Computed values

Compound & Space group & Case & Method & Remark & Result \\
\hline
baddeleyite-type HfO$_2$ & - & Ba$_{Hf}$–Ta$_{Hf}$ pair, most favourable atomic arrangement for each defect charge & DFT-r2SCAN & not checked against measurements & trace of the relaxation volume tensor for q = -1, E$_F$ at the VBM 17.0 Å3; trace of the relaxation volume tensor for q = -1, E$_F$ at the CBM 16.2 Å3; ∂E^f/∂ε$_{biax}$, (001) plane, tensile ε > 0, q = -1, E$_F$ = VBM -336 meV/%; linear coefficient of E$_f$(ε) for uniaxial stress in the [100] direction, ε > 0 in tension, charge state -1, ε$_F$ at the VBM -148 meV/% \\
Nb & No. 229 & K$_{Nb}$ & optB86b-vdW on r²SCAN geometries & not checked against measurements & dissolution energy of K, referenced to bulk K 5.23 eV \\
cubic GaP & - & P$_{i}$, spin state with total moment 1 μB for defect charge 0 and 0 μB for defect charge -1 & HISS & such barriers missed their lab check, and real ones can be far lower & Marcus barrier for valence-band hole capture by the -1 charge state 0.88 eV \\
amorphous InGaZnO4 with 6.9 OH per nm² & - & band of the antisymmetric deformation of CH3 bonded to Al (2 modes per cell) at the reacting site after the step O-H* + O-AlMe2* → (O)2AlMe* + CH4 (earlier: AlMe3 monomer binds at O-H and loses Me as CH4), 1.2 nm² cell & r²SCAN+rVV10 & such values missed their lab check in r2SCAN+rVV10; one small patch, and a learned potential made the glass; noisy force constants; the product may have lower forms & harmonic frequency ω of the band's lowest-frequency mode 1431 cm-1; maximum harmonic wavenumber among the band's modes 1437 cm-1 \\
the gas-phase reaction CH3CH2NH2 → C2H4 + NH3 & - & - & ωB97M(2)//PBE0-D3(BJ) & - & reaction enthalpy at 298 K 62.3 kJ mol⁻¹ \\
amorphous oxide of In and Ga in the atomic ratio 1:5 & - & O atom (bonded to 3 Ga at 1.84 to 2.14 Å), undefected host, quenched structure no. 3 & r²SCAN with semicore states & such values missed their lab check; a learned potential made the glass; the sign means little, as η is near 1 & ¹⁷O quadrupole coupling constant (C_Q) 3.56 MHz \\
amorphous oxide with a metal composition of In:Ga:Zn = 5:1:6 & - & Zn atom (bonded to 4 O at 1.92 to 2.10 Å), undefected host, quenched structure no. 5 & r²SCAN with semicore states & such values missed their lab check; a learned potential made the glass & ⁶⁷Zn quadrupole coupling constant (C_Q) -25.6 MHz \\
bare Al(111) & - & etch step CF4(g) → CF2 (on 1 Al) + 2 F (each on 1 Al) (CF4 breaking its C-F bond), 1.10 nm² cell & rev-vdW-DF2//r²SCAN+rVV10 & not checked against measurements & intrinsic barrier from the adsorbed state 1.08 eV; E$_{TS}$ relative to the separated reactants 0.94 eV; reverse barrier 2.88 eV; overall barrier (largest rise from any state to a later one) 1.08 eV \\
hydroxylated w-ZnO(10$\bar{1}$0), 3.0 OH_t + 3.0 OH_b + 3.0 H$_2$O per nm² & - & Cl atom (in Cl3Si; bonded to Si; one of 3 alike) of the adsorbed product of the step O-H* + SiCl4 → O-SiCl3* + HCl, adsorbed at a surface density of 0.75 × 10¹⁴ per cm² & HSE06 ΔSCF on r²SCAN+rVV10 geometries & not checked against measurements; the product may have lower forms & Cl 2p3/2 binding energy minus that of Cl bonded to Si in gaseous SiCl$_4$ -1.83 eV \\
amorphous In-Ga-Zn oxide (In:Ga:Zn = 3:2:1) & - & In atom (neighbours O at 2.08, 2.12, 2.12, 2.23 and 2.31 Å; nearest metal Ga at 3.03 Å; 2.24 Å from the defect) at an O vacancy (charge +2; the missing O was bonded to 1 In, 1 Ga and 1 Zn; nearest metals In at 2.2 Å, Ga at 2.5 Å, Zn at 2.7 Å, Zn at 2.7 Å and In at 3.5 Å) & DFT-r2SCAN & not checked against measurements; a learned potential made the glass; without the cell's charged background, about 0.2 eV higher per unit of positive charge; with the core hole its sign may differ & initial-state In 1s core-level binding energy shift relative to the In average in the defect-free film 0.83 eV; initial-state In 1s core-level binding energy shift relative to the same atom in the defect-free structure 0.58 eV \\
the reaction Ni(tmeda)Cl2* → Ni(CH3N(CH2)CH2CH2N(CH3)CH3)Cl2* + H* on Ni/Si-terminated NiSi(111) precovered with 2.6 N(CH3)2 per nm² & - & 1.54 nm² cell, tmeda: tetramethylethylenediamine & harmonic transition-state theory on optB88-vdW//rev-vdW-DF2 & the same calculation in rev-vdW-DF2 missed its lab check on clean surfaces' barriers; an adsorbed state may be short-lived; the barrier may be too low, as DFT didn't follow the whole path; may be too fast, as any rise to the separated fragments isn't counted & log10 k$_{fwd}$ (s⁻¹) at 200 °C 1.4; log10 k$_{fwd}$ (s⁻¹) at 300 °C 3.5; log10 k$_{fwd}$ (s⁻¹) at 400 °C 5.0 \\
amorphous oxide with a metal composition of In:Ga:Zn = 1:1:2 & - & Zn atom (neighbours O at 1.94, 2.01, 2.04 and 2.07 Å; nearest metal Zn at 2.89 Å; 5.28 Å from the defect) at an O vacancy (charge +1; the missing O was bonded to 2 Ga and 1 Zn; nearest metals Ga at 1.9 Å, Zn at 2.3 Å, Ga at 2.4 Å, Zn at 3.1 Å and Ga at 3.5 Å) & DFT-r2SCAN & a learned potential made the glass; this form is never the stable one in HSE06 & N$_s$↑ − N$_s$↓ in the atom's PAW sphere 0.006 electrons; p-projected spin density integrated over the atomic PAW sphere 0.004 electrons; d-orbital spin population in the atom's PAW sphere 0.001 electrons \\
surface reaction SiH$_2$Cl$_2$(ads) → SiH$_2$Cl(ads) + Cl(ads) on Co/Si-terminated CoSi(100) with 13.7 Si adatoms per nm² & - & surface cell area 1.17 nm² & r²SCAN+rVV10//rev-vdW-DF2 & not checked against measurements; the slab's lower magnetic state isn't used & surface reaction energy ΔE, each adsorbate in its own cell -1.04 eV \\
reaction WF6(g) + 3 chd(g) → W(s) + 3 C6H6(g) + 6 HF(g) & - & chd: 1,3-cyclohexadiene & ωB97M(2) with measured sublimation enthalpies & the same calculation in ωB97M-V missed its lab check & reaction enthalpy at 298 K 1.45 eV \\
amorphous In-Zn oxide (In:Zn = 1:3) & - & Zn atom (bonded to 4 O; 2.12 Å from the defect) at an O vacancy (charge 0; the missing O was bonded to 4 Zn; nearest metals Zn at 1.6 Å, Zn at 1.8 Å, Zn at 1.9 Å, Zn at 2.1 Å and Zn at 3.5 Å) & DFT-r2SCAN & such values missed their lab check; a learned potential made the glass & ⁶⁷Zn quadrupole coupling constant (C_Q) 19.4 MHz; quadrupolar asymmetry parameter η$_Q$ 0.62 \\
Si-I & - & Se$_{Si}$–H$_{i}$ pair, charge 0, spin 1/2, about C3v symmetry, nucleus: Si with 3 Si at 2.34 to 2.35 Å and 1 Se at 2.45 Å, with the most spin, mean of 3 alike & DFT-HSE06 & the cell is far too small for this state; the isotropic part lacks core polarization & ²⁹Si isotropic hyperfine coupling constant -22.8 MHz; axial spin-dipolar term b of the ²⁹Si A-tensor (A∥ = a$_{iso}$ + 2b) -8.07 MHz \\